r²SCAN gives monoclinic Nb-Rh compound NbRh [P2/m] a formation energy of -0.44 eV per atom.
GGA-PBEsol predicts that Mo2Si3C5 [R3m] has a formation energy of 0.09 eV per atom.
GGA-PBEsol predicts that trigonal BeZnS₂ (beryllium zinc sulfide) [P3m1] has a formation energy of -0.92 eV per atom.
DFT-LDA predicts that orthorhombic Cu₂HgSiSe₂Te₂ [Fmm2] (remark: doubtful: it includes the strain energy of another functional's geometry) has a formation energy of -0.08 eV per atom.
vdW-DF2 predicts that tetragonal RbKPb₂Sb₂ (rubidium potassium lead antimonide) [P4mm] has a formation energy of -0.35 eV per atom.
PBEsol+D3(BJ) predicts that monoclinic Ga₂AlB₃N₂P₄ [Cm] (remark: doubtful: it includes the strain energy of another functional's geometry) has a formation energy of -0.36 eV per atom.
PET-OMAD-S (machine-learned potential) gives monoclinic NaBaAgSnTe₂S₂ [C2] a formation energy of -0.81 eV per atom.
PET-MAD-S 1.6 (machine-learned potential) predicts that cubic Sr-Cu-Ag compound SrCu₄Ag [F4̄3m] has a formation energy of -0.02 eV per atom.
r2SCAN+SOC gives tetragonal CuNbGe (copper niobium germanide) [I4/mmm] a formation energy of -0.33 eV per atom.
r²SCAN predicts that tetragonal Mn-Pt-Cu compound MnPtCu₂ [I4/mmm] has a formation energy of -0.32 eV per atom.
SevenNet-0 (machine-learned potential) gives Gd2Ru3Pt [R-3m] a formation energy of -0.50 eV per atom.
PET-MAD-S 1.6 (machine-learned potential) gives tetragonal Hg-Cu compound Hg₅Cu [P4/mmm] a formation energy of 0.11 eV per atom.
DFT-LDA gives cubic ordered YSe₀.₇₅S₀.₂₅ [Pm3̄m] a formation energy of -2.02 eV per atom.
GGA-PBEsol gives orthorhombic Hf-Mn-In compound Hf₃Mn₂In [Cmmm] a formation energy of -0.09 eV per atom.
mBEEF predicts that orthorhombic W-Ru-Ir-Cu compound WRuIrCu [Pmmm] has a formation energy of 0.06 eV per atom.
HSE predicts that cubic CeSn₃O₈ (cerium tin oxide) [Pm3̄m] has a formation energy of -1.86 eV per atom.
MS1 predicts that rhombohedral SrNiSi₂ (strontium nickel silicide) [R3̄m] has a formation energy of -0.43 eV per atom.
MACE-MPA-0 (machine-learned potential) predicts that HfPtCuSi2 [I-4m2] has a formation energy of -0.65 eV per atom.
r²SCAN predicts that Cd6SeTe5 [R3] has a formation energy of -0.59 eV per atom.
DFT-LDA gives CuAlTe2 [R-3m] a formation energy of -0.16 eV per atom.
DFT-LDA predicts that tetragonal ordered In₀.₈Al₀.₂Sb [I4̄m2] (remark: doubtful: it includes the strain energy of another functional's geometry) has a formation energy of -0.08 eV per atom.
HSE gives Nb2WMo [Pmmm] (remark: doubtful: it includes the strain energy of another functional's geometry) a formation energy of -0.07 eV per atom.
r2SCAN+D3(BJ)-ATM predicts that hexagonal Zr₄InC₂S [P6̄m2] has a formation energy of -1.26 eV per atom.
optB88-vdW gives Ta2WSnSe8 [P3m1] a formation energy of -0.50 eV per atom.
TM predicts that cubic Ba₂ScZrO₆ (barium scandium zirconium oxide) [Fm3̄m] has a formation energy of -3.20 eV per atom.
r²SCAN predicts that tetragonal Ca-Zn-Al compound CaZnAl [P4/nmm] has a formation energy of -0.28 eV per atom.
r²SCAN gives Ga2Se2Te [Immm] a formation energy of -0.33 eV per atom.
r²SCAN predicts that hexagonal TaMoSi (tantalum molybdenum silicide) [P6̄2m] has a formation energy of -0.57 eV per atom.
DFT-LDA predicts that tetragonal Ag-Cu-In compound AgCuIn₄ [P4/mmm] has a formation energy of -0.05 eV per atom.
r²SCAN gives AgCuSc2S4 [I-42m] a formation energy of -1.34 eV per atom.
PET-OMat-S (machine-learned potential) predicts that rhombohedral ordered Ge₀.₇₅Sn₀.₂₅ [R3̄m] has a formation energy of 0.04 eV per atom.
DFT-LDA predicts that cubic GeP₂ (germanium diphosphide) [Pa3̄] has a formation energy of 0.02 eV per atom.